Calculated properties

HSE06 hybrid DFT run on Pt5ZnSi (space group No. 123) (remark: without LO-TO splitting) finished: ω_max(Γ) = 379 cm^-1
r2SCAN meta-GGA run on Pb2Sn2MgCdTe6 (space group No. 5) finished: theoretical density = 6.798 g/cm^3, average nearest-neighbor distance = 3.066 angstrom, unit-cell edge length a = 7.789 angstrom, cell parameter along the b axis = 13.34 angstrom, c = 7.788 angstrom, lattice angle β of the conventional cell = 110.2 °
vdW-DF run on thiourea (CH4N2S) (space group No. 62) finished: reciprocal of the direction-averaged inverse hole effective mass = 1.486 m0
GFN1-xTB (tight binding) run on In3Al2P5 (space group No. 166) (remark: doubtful: the cell isn't fully relaxed) finished: volume per atom = 19 A^3/atom
HSE06 hybrid DFT run on Au5Sn (space group No. 155), shear strain of +1.5% between the [0001] and [1-100] directions finished: N(E) within ~0.2 eV of E_F = 0.222 states/eV per atom
HSE06 hybrid DFT run on Ru2CoPt4Cu (space group P4/mmm) finished: computed band gap = 0.0 eV
r2SCAN meta-GGA run on Ca4PtAg (space group No. 15), +2.4% equibiaxial strain in (001) finished: unit-cell edge length a = 9.654 angstrom, cell parameter along the b axis = 13.99 angstrom, c = 6.719 angstrom, theoretical density = 4.137 g/cm^3, average nearest-neighbor distance = 2.996 angstrom, smallest first-neighbour distance of platinum = 2.923 angstrom
DFT (PBEsol) run on PtNi4Zn (space group No. 65), FM ordering finished: magnetic moment = 0.3 μ_B/atom
SCAN+rVV10 run on Sr3Sc2O7 (space group No. 139) (remark: doubtful: the average over energy may be far from the value at the Fermi level itself, and can even change the other way) finished: N(E) within ~0.4 eV of E_F = 0.904 states/eV per atom
r2SCAN meta-GGA run on ZrInSn (space group No. 63) finished: volume per atom = 23 A^3/atom
r2SCAN meta-GGA run on Ti3RuCoCu (space group No. 139), +0.75% equibiaxial strain in (001) finished: volume per atom = 14 A^3/atom
r2SCAN meta-GGA run on Sr2IrCu (space group No. 160) finished: volume per atom = 31 A^3/atom